PBEsol ΔSCF on r²SCAN+rVV10 geometries predicts that a surface O atom (bonded to 3 Hf, and to Hf of the adsorbate; 1.5 Å below the adsorbate-free surface's top heavy atom) beside the adsorbed product of the step O-H* + HfCl4 → O-HfCl3* + HCl on surface-hydroxylated m-HfO2(-111) (2.3 OH_t and 2.3 OH_br per nm²) (adsorbate coverage of 0.76 per nm²) (remark: its lab check passed, but had no case like this; the product may have lower forms) has an O 1s BE (vs. E_vac of the adsorbate-free surface, one-point calibration to experiment) of 535.29 eV and an O 1s binding energy shift relative to the substrate peak of -0.05 eV.
r²SCAN+rVV10 gives the reaction O-Mg(C5H5)* + H2O + H2O → O-Mg(OH)* + CpH + H2O (co-reactant's ligand exchange; following O-H* + MgCp2 → O-Mg(C5H5)* + CpH; the grafted Mg is bonded to one O and one OH of the surface) on α-cristobalite SiO2(101) with 4.9 single silanols per nm² (1.63 nm² cell) a Mg–O distance for the bond formed in the reaction, in the product of 1.84 angstrom.
r²SCAN gives a Ga atom (bonded to 4 O at 1.78 to 1.91 Å) in reduced-density amorphous InGaZnO4 (ρ = 4.75 g cm⁻³) (defect-free, melt-quenched sample 8) (remark: such values missed their lab check; a learned potential made the glass) a ⁷¹Ga quadrupolar coupling constant C_Q of 27.2 MHz and a quadrupolar asymmetry parameter η_Q of 0.44.
rev-vdW-DF2//r²SCAN+rVV10 predicts that the etch step (*Si)GeCl3 + Cl2(g) → *SiCl + GeCl4(g) (Cl2 breaking the last Ge-Si back bond; once the site has reacted with 2 Cl2; Ge in place of the reacting Si atom) on Si(100)-(2×1):Cl with one Cl on each dimer atom (A = 1.18 nm² per surface cell) (remark: not checked against measurements; includes the strain of a crowded layer) has an energy change of reaction, separated reactants to products after desorption of -3.41 eV.
optB88-vdW//r²SCAN+rVV10 gives the reaction Hf(NMe2)4 → C8H23HfN4* + H* (by C-H scission; Hf(NMe2)4 = tetrakis(dimethylamido)hafnium) at a full inhibitor layer of benzotriazole (bound by benzotriazole → C6H5N3*; 1.9 per nm²), less one molecule per cell, on Ru(0001) (clean surface) (slab cell with a surface area of 1.57 nm²) (remark: not checked against measurements) an apparent activation energy relative to the separated reactants of -1.62 eV, a barrier height measured from the adsorbed state of 0.46 eV, a change in transition-state energy on inhibition, inhibited minus uninhibited, most favourable site on each surface of 1.10 eV and a reaction energy to the adsorbed products, relative to the separated reactants of -2.33 eV.
r²SCAN-D4//ωB97X-D3(BJ) predicts that the gas-phase dissociative ionization e⁻ + Si(OMe)2 → Si(OMe) + OCH3⁺ (rearranged) + 2 e⁻ (remark: not checked against measurements) has a 0 K thermochemical limit for the reaction of 11.96 eV.
harmonic transition-state theory on r²SCAN+rVV10//rev-vdW-DF2 gives the surface reaction cyclo[CCCH(O)CHCHCH](a) → CHCHCHCCCHO(a) on the Mo(110) facet (remark: the same calculation in rev-vdW-DF2 missed its lab check on barriers) a log10(k_f/s⁻¹) at 200 °C of 4.5, a log10(k_f/s⁻¹) at 300 °C of 6.1, a log10(k_f/s⁻¹) at 400 °C of 7.2 and a log10(k_−1/s⁻¹), reverse step, T = 300 °C of -1.8.
RPBE on r²SCAN+rVV10 geometries predicts that one Pt atom on free-standing monolayer 1T-TiS2 with two S vacancies, one in each face and as close as they can be (remark: not checked against measurements; the empty opening is metastable) has an activation energy for penetration of the sheet from the site where it lands of 0.87 eV.
r²SCAN + defect scattering theory gives an interstitial N atom (N_i) in Ag in Fm-3m, #225 a Δρ_0/c in the dilute limit of 9.58 μΩ cm per at.%.
r²SCAN predicts that Ce-doped polar orthorhombic Hf0.5Zr0.5O2 (Pca2₁) with Ce on 9.38% of cation sites (unstressed, one Zr15Hf14Ce3O64 SQS, +P to −P along the lowest unconstrained path located, 32 f.u. switched) (remark: not checked against measurements; may be too low; the saddle is unconfirmed) has a polarisation switching barrier of 40.5 meV per formula unit.
r²SCAN gives Al-site Ru (Ru_Al) in tantalum aluminum carbide Ta2AlC in P63/mmc, #194 a magnetic moment on the Ru atom of 0.5 Bohr magnetons, a relaxation volume of 1.2 Å^3, a closest Ru-Ta contact of 2.84 angstrom and a closest Ru-Al contact of 2.89 angstrom.
transition-state theory on optB88-vdW//r²SCAN+rVV10 gives SiH2I2 adsorbed on pristine TiN(100) (surface cell area 1.16 nm², p = 10 Pa) (remark: not checked against measurements) a log10 of the equilibrium site occupancy (fraction of sites) by the intact molecule at 250 °C, neglecting reactions of 0.0.
ωB97M-V//ωB97X-D3(BJ) predicts that removal of one neutral nitrogen atom from gaseous CF3CN⁻ to leave CF3C⁻ (parent molecule: trifluoroacetonitrile) (remark: not checked against measurements) has a ΔE of dissociation at 0 K of 6.77 eV.
optB88-vdW//rev-vdW-DF2 predicts that the reaction Ta(NH2)Cl4* → Ta(HCl)(NH)Cl3* on N-terminated ε-TaN(10-11) (remark: this method puts whole depositions too far uphill; a bond is so stretched that an adsorbate may be little more than its pieces) has a ΔE_rxn (species adsorbed separately) of 1.33 eV.
RPBE//rev-vdW-DF2 gives Al/Rh-terminated RhAl(110) with adsorbed CH3C(CH2)OH (remark: the same calculation in rev-vdW-DF2 missed its lab check) an adsorbate binding energy (negative = attractive) of -0.03 eV and an E_form (ref. CH4(g), H2O(g), H2(g)) of 3.69 eV.
RPBE//r²SCAN+rVV10 gives the reaction La* + 3 Cl* + pyridine(g) → La vacancy + LaCl3(py)(g) (py = pyridine) at a top La atom (originally bonded to 8 Cl) on (10-10) facet of LaCl3 (A = 1.96 nm² per surface cell) (remark: not checked against measurements) an overall reaction energy per removed atom of 1.18 eV.
optB88-vdW//rev-vdW-DF2 gives a layer of atomic phosphorus adsorbed on the silicon-terminated (10-11) face of hexagonal MoSi2 (lateral cell area: 1.07 nm²) (remark: not checked against measurements; the surface itself rearranges) a mean formation energy per adsorbate at 7.5 per nm², against PH3(g) and H2(g) of -0.77 eV, a mean formation energy per adsorbate at 9.4 per nm², against PH3(g) and H2(g) of -0.65 eV, a mean formation energy per adsorbate at 11.2 per nm², against PH3(g) and H2(g) of -0.56 eV, a mean formation energy per adsorbate at 13.1 per nm², against PH3(g) and H2(g) of -0.47 eV and a mean formation energy per adsorbate at 15.0 per nm², against PH3(g) and H2(g) of -0.35 eV.
HSE06 on r²SCAN+rVV10 geometries gives an unsupported 2-cation-layer (111) slab cleaved from ferroelectric o-ZrO2 (Pca21) (c as the polar axis, uptake of 4 H2O per surface in a 46 Å² cell) (remark: the same calculation in r2SCAN+rVV10 missed its lab check; includes the effect of the field from its faces' net charge) an adsorption energy per H2O relative to the bare film (negative if favorable) of -0.945 eV.
LAK on r²SCAN geometries predicts that an O atom (bonded to 2 In and 1 Ga; to 3 In and 1 Ga without the defect; 2.53 Å from the defect) at an O vacancy (charge +2; the missing O was bonded to 3 In and 1 Ga; nearest metals Ga at 2.2 Å, In at 2.3 Å, In at 2.4 Å, In at 2.5 Å and Zn at 3.2 Å) in non-crystalline In–Ga–Zn oxide with [In]:[Ga]:[Zn] = 3:1:2 (remark: such values missed their lab check; a learned potential made the glass) has a ¹⁷O C_Q of 4.46 MHz.
LC-ωPBE-D3(BJ)/SMD//B3LYP-D4 with no outer waters predicts that the aqueous conversion of [Pb(NO3)(H2O)4]⁺ (roughly square pyramidal, singlet, ligand bound by 1 O) to [Pb(NO3)(H2O)2]⁺ (pyramidal, with the ion at the apex, singlet, ligand bound by 2 O) (balanced by liquid water; ligand, in any protonation state: nitrate) (remark: not checked against measurements) has a standard Gibbs energy difference (products − reactants) at 25 °C of -19.6 kJ mol⁻¹.
rev-vdW-DF2 predicts that an adatom of Te on free-standing monolayer 2H-MoS2 has a thermodynamically stable charge state with the Fermi level at mid-gap of 0.00 e.
ωB97M-V//ωB97X-D3(BJ) predicts that the gas-phase dissociative electron attachment e⁻ + WO2Me2 → W(O)Me2⁻ + O (remark: not checked against measurements) has a 0 K thermochemical limit for the reaction of 6.44 eV.
ωB97M-V without VV10//ωB97X-D3(BJ) predicts that gaseous SiH2Et (name: ethyldihydridosilicon) has a total dipole moment of 0.99 D.
rev-vdW-DF2//r²SCAN+rVV10 gives tricarbonyl(trimethylenemethane)ruthenium adsorbed on a full inhibitor layer of butylphosphonic acid (bound by BuPO3H2 + OH* → PC4H10O3* + H2O; 3.4 per nm²), less one molecule per cell, on amorphous TiO2 with 4.1×10¹⁴ OH/cm² (slab cell with a surface area of 1.46 nm²) (remark: not checked against measurements; a better pose may have been missed; one patch of a glass that a learned potential made; the reference layer relaxed to a lower form) a molecular E_ads, negative for exothermic adsorption of -0.47 eV.